With r²SCAN, we obtain for a complex of oxygen-site fluorine and aluminum-site gallium in α-Al<sub>2</sub>O<sub>3</sub> (minimum-energy configuration at every charge state) (remark: not checked against measurements) a relaxation volume at charge -1, Fermi level at the top of the valence band of 14.2 Å^3, a relaxation volume in charge state -1 with the Fermi level at the conduction band minimum of 6.2 Å^3, a dΔE_f/dε for (001) in-plane biaxial strain (positive in tension), q = -1, ε<sub>F</sub> = 0 at the VBM of -500 meV/%, a strain derivative of the defect formation energy for uniaxial stress along [100] (tensile strain positive), charge state -1, E<sub>F</sub> at the VBM, minimum over defect orientations of -192 meV/% and a strain coefficient of the formation energy (tension positive) for uniaxial loading along [100] with free lateral relaxation, most positive over orientations, charge -1, Fermi level at E<sub>V</sub> of -166 meV/%. With r²SCAN, we obtain for Hf on Ge's site next to a vacancy of Ge in α-quartz GeO2 [P3121] (in its lowest form at each charge) (remark: not checked against measurements) an Ω<sub>rel</sub> at q = 0 of -17.3 Å^3, a slope of the defect formation energy versus biaxial strain in the (001) plane (tensile positive) for charge state 0 of 124 meV/%, a dE_f/dε for uniaxial stress ∥ [100] (ε > 0 in tension, q = 0, min. over orientations) of -18 meV/% and a strain derivative of the defect formation energy for uniaxial stress along [100] (tensile strain positive), charge state 0, maximum over defect orientations of 105 meV/%. Calculations on an argon interstitial defect in MoN [Pnma, No. 62] (energetically most favorable site, Ar dislodges N and takes its place, 6 Mo and 9 N around Ar, host N moved off regular sites) with r²SCAN (remark: rough, from a coarse k-mesh) yield a V<sub>rel</sub> of 22.0 Å^3. With r²SCAN, we obtain for C trapped at a vacancy of N in Ta2N [P-31m] (the lowest of the inequivalent N sites, C next to 6 Ta) (remark: rough, from a coarse k-mesh) a V<sub>rel</sub> of 1.1 Å^3. Calculations on Cr on Ga's site in CuAu-I ordered InGaAs2 [P-4m2] (an ordered alloy, in its lowest form at each charge) with HSE (remark: not checked against measurements) yield a relaxation volume at charge -1, Fermi level at the top of the valence band of 2.8 Å^3, a relaxation volume in charge state -1 with the Fermi level at the conduction band minimum of -13.8 Å^3, a dΔE_f/dε for (001) in-plane biaxial strain (positive in tension), q = -1, ε<sub>F</sub> = 0 at the VBM of -52 meV/% and a dE_f/dε under uniaxial stress ∥ [100] (tetragonal setting, tensile ε > 0, charge state -1, E<sub>F</sub> = E<sub>VBM</sub>) of -26 meV/%. Calculations on a complex of oxygen-site nitrogen and oxygen-site nitrogen in rhombohedral LaAlO<sub>3</sub> (minimum-energy configuration at every charge state) with HSE (remark: rough, as the host's stress is far from linear; not checked against measurements) yield a relaxation volume at charge +3, Fermi level at the top of the valence band of 15.0 Å^3 and a relaxation volume in charge state +3 with the Fermi level at the conduction band minimum of 10.7 Å^3. With HSE, we obtain for a complex of gallium-site beryllium and gallium-site calcium in monoclinic Ga<sub>2</sub>O<sub>3</sub> (minimum-energy configuration at every charge state) (remark: not checked against measurements) an Ω<sub>rel</sub> at q = 0 of 7.6 Å^3, a slope of the defect formation energy versus biaxial strain in the (001) plane (tensile positive) for charge state 0 of -175 meV/% and a formation energy change per unit tensile strain under [100] uniaxial stress, defect charge 0 of -77 meV/%. With HSE, we obtain for Ge on Ga's site next to Li on Ga's site in wurtzite GaN [P63mc] (in its lowest form at each charge) (remark: not checked against measurements) a relaxation volume at charge -1, Fermi level at the top of the valence band of -0.5 Å^3, a relaxation volume in charge state -1 with the Fermi level at the conduction band minimum of -6.6 Å^3, a dΔE_f/dε for (001) in-plane biaxial strain (positive in tension), q = -1, ε<sub>F</sub> = 0 at the VBM of 26 meV/%, a strain derivative of the defect formation energy for uniaxial stress along [100] (tensile strain positive), charge state -1, E<sub>F</sub> at the VBM, minimum over defect orientations of 7 meV/% and a strain coefficient of the formation energy (tension positive) for uniaxial loading along [100] with free lateral relaxation, most positive over orientations, charge -1, Fermi level at E<sub>V</sub> of 9 meV/%. With r²SCAN, we obtain for N at a vacancy trap on the Al sublattice of Ni<sub>2</sub>Al<sub>3</sub> [P-3m1, No. 164] (lowest-energy Al site, N coordinated by 4 Al, one Ni atom moved from its own sublattice to the Al sublattice) (remark: rough, from a coarse k-mesh) a V<sub>rel</sub> of -4.9 Å^3. Calculations on Al on Si's site next to Mg on Si's site in 4H-SiC [P63mc] (in its lowest form at each charge) with DD-r²SCAN (remark: the spin is unsure; not checked against measurements) yield a relaxation volume at charge -1, Fermi level at the top of the valence band of 11.3 Å^3, a relaxation volume in charge state -1 with the Fermi level at the conduction band minimum of 10.8 Å^3, a dΔE_f/dε for (001) in-plane biaxial strain (positive in tension), q = -1, ε<sub>F</sub> = 0 at the VBM of -305 meV/%, a strain derivative of the defect formation energy for uniaxial stress along [100] (tensile strain positive), charge state -1, E<sub>F</sub> at the VBM, minimum over defect orientations of -157 meV/% and a strain coefficient of the formation energy (tension positive) for uniaxial loading along [100] with free lateral relaxation, most positive over orientations, charge -1, Fermi level at E<sub>V</sub> of -104 meV/%. With r²SCAN, we obtain for aluminum-site manganese in B3 AlAs (minimum-energy configuration at every charge state) (remark: not checked against measurements) an Ω<sub>rel</sub> at q = 0 of 1.9 Å^3, a slope of the defect formation energy versus biaxial strain in the (001) plane (tensile positive) for charge state 0 of -10 meV/%, a dE_f/dε for uniaxial stress ∥ [110] (ε > 0 in tension, q = 0, min. over orientations) of -5 meV/% and a strain derivative of the defect formation energy for uniaxial stress along [110] (tensile strain positive), charge state 0, maximum over defect orientations of -5 meV/%. Calculations on Sc on Hf's site next to W on Hf's site in monoclinic HfO2 [P21/c] (in its lowest form at each charge) with r²SCAN (remark: not checked against measurements) yield a relaxation volume at charge -1, Fermi level at the top of the valence band of -1.3 Å^3 and a relaxation volume in charge state -1 with the Fermi level at the conduction band minimum of -2.2 Å^3. With r²SCAN, we obtain for In on Si's site next to Zn on Si's site in diamond cubic Si [Fd-3m] (in its lowest form at each charge) an Ω<sub>rel</sub> at q = 0 of 12.8 Å^3, a min. slope of formation energy vs. (001) biaxial tensile strain across orientational variants of the defect, charge 0 of -124 meV/%, an upper bound over defect orientations of the formation energy change per unit tensile biaxial strain in the (001) plane, defect charge 0 of -85 meV/%, a dE_f/dε for uniaxial stress ∥ [110] (ε > 0 in tension, q = 0, min. over orientations) of -130 meV/% and a strain derivative of the defect formation energy for uniaxial stress along [110] (tensile strain positive), charge state 0, maximum over defect orientations of 14 meV/%. With DD-r²SCAN, we obtain for a complex of a substitutional bismuth dopant and a fluorine interstitial defect in diamond-cubic Ge (minimum-energy configuration at every charge state) an Ω<sub>rel</sub> at q = 0 of 24.7 Å^3, a slope of the defect formation energy versus biaxial strain in the (001) plane (tensile positive) for charge state 0 of -148 meV/%, a dE_f/dε for uniaxial stress ∥ [110] (ε > 0 in tension, q = 0, min. over orientations) of -77 meV/% and a strain derivative of the defect formation energy for uniaxial stress along [110] (tensile strain positive), charge state 0, maximum over defect orientations of -68 meV/%. Calculations on a complex of a silicon vacancy and a hydrogen interstitial defect in α-quartz SiO<sub>2</sub> [P3<sub>2</sub>21, No. 154] (minimum-energy configuration at every charge state) with DD-r²SCAN (remark: depends on the cell's size; not checked against measurements) yield a relaxation volume at charge -1, Fermi level at the top of the valence band of -39.5 Å^3, a relaxation volume in charge state -1 with the Fermi level at the conduction band minimum of -60.1 Å^3, a dΔE_f/dε for (001) in-plane biaxial strain (positive in tension), q = -1, ε<sub>F</sub> = 0 at the VBM of 81 meV/%, a strain derivative of the defect formation energy for uniaxial stress along [100] (tensile strain positive), charge state -1, E<sub>F</sub> at the VBM, minimum over defect orientations of -36 meV/% and a strain coefficient of the formation energy (tension positive) for uniaxial loading along [100] with free lateral relaxation, most positive over orientations, charge -1, Fermi level at E<sub>V</sub> of 74 meV/%. Calculations on cadmium-site zinc in zinc-blende CdTe [F-43m, No. 216] (minimum-energy configuration at every charge state) with HSE (remark: not checked against measurements) yield an Ω<sub>rel</sub> at q = 0 of -13.9 Å^3, a slope of the defect formation energy versus biaxial strain in the (001) plane (tensile positive) for charge state 0 of 24 meV/% and a formation energy change per unit tensile strain under [110] uniaxial stress, defect charge 0 of 12 meV/%. With HSE, we obtain for interstitial Co in zinc-blende GaP [F-43m] (in the lowest form on its migration path) (remark: a rival form or path lies close; not checked against measurements) a relaxation volume at charge +1, Fermi level at the top of the valence band of 6.8 Å^3 and a relaxation volume in charge state +1 with the Fermi level at the conduction band minimum of 3.6 Å^3. Calculations on a gallium interstitial defect in wurtzite BeO [P6<sub>3</sub>mc, No. 186] (lowest-energy structure on the migration pathway) with HSE (remark: a rival form or path lies close; not checked against measurements) yield a relaxation volume at charge +1, Fermi level at the top of the valence band of 20.4 Å^3 and a relaxation volume in charge state +1 with the Fermi level at the conduction band minimum of 28.4 Å^3.